Formula, Symmetry, Case, Functional, Remark, Result
MgTiN2, R32, -, r²SCAN, -, magnetic moment per atom 0.00 μB/atom
Mn6TmGe6, No. 191, (10-10) surface plane, r²SCAN, -, oxygen adsorption energy calculated with the r²SCAN functional -1.40 eV; nitrogen adsorption energy calculated with the r²SCAN functional -1.43 eV; difference in adsorption energies (N minus O) at the r²SCAN level -0.028 eV
AgAsO2, No. 5, -, HSE, -, magnetic moment per atom 0.00 μB/atom
spinel tin nitride, -, -, derived from a search for surface states (r2SCAN), may differ on a face or cut of like energy, "semi-local surface gap normalised to the bulk value, E_g,surf/E_g,bulk 8 %"
Zn2LaPN4, No. 121, -, HSE, -, "HSE06 conduction-band complexity factor 1; HSE06 electron effective mass along the lightest direction 0.32 mₑ; m_e* (HSE06, heaviest direction) 0.39 mₑ; HSE06 minimum direct CB1–CB2 splitting near the CBM 1.45 eV; assured Fermi surface complexity factor for electrons from HSE06 1; assured conduction-band density of states effective mass at the HSE06 level 0.33 mₑ"
Ag2HgSnSeS3, Cm, -, r2SCAN+rVV10, -, density 5.90 g/cm3; energy above the convex hull of competing phases 31 meV atom⁻¹; cohesive energy (E_coh) 3.09 eV atom⁻¹
V2TlSbO8, No. 62, -, HSE, -, atomic volume 15.6 Å^3/atom
spinel magnesium scandium selenide, -, -, r²SCAN, -, E_form of the lowest-energy stoichiometric antisite pair 1.02 eV
GdHBrF, No. 166, -, r2SCAN+rVV10, -, elastic shear modulus 24 GPa; Young's modulus 60 GPa
Hf3Si2, P4/mbm, dilute Tl solute, r²SCAN, -, solution energy of Tl on the Si site 1.58 eV; solution energy of Tl on the Si site at saturation 1.58 eV; ΔV per Tl-for-Si substitution 11.5 Å³; Tl–vacancy binding energy for Tl on the Si site 0.54 eV
IrSc6O12, No. 148, -, r²SCAN, -, atomic volume 11.3 Å^3/atom
TiSnO4, Cmmm, -, "HSE06 (on a learned potential's structures, which DFT didn't relax again where its forces were small, with any size correction from that potential's own relaxations, and in HSE06's lattice)", -, HSE06 migration barrier of interstitial H along the lowest-energy path 0.819 eV
wurtzite gallium nitride, No. 186, Ni at an interstitial site (Ni_i), "the study of a defect (r2SCAN, against HSE06's band edges)", -, "defect formation energy E_f (E_F at midgap, most favorable chemical potentials) 4.96 eV; interstitial formation energy at mid-gap (elemental reference) 4.31 eV"
OsScP, No. 46, -, r²SCAN, -, atomic volume 14.9 Å^3/atom
ZnDyCsSe3, No. 63, -, r²SCAN, 4f moments left out, magnetic moment per atom 0.00 μB/atom
As2TeSe2, No. 166, -, optB86b-vdW, -, magnetic moment per atom 0.00 μB/atom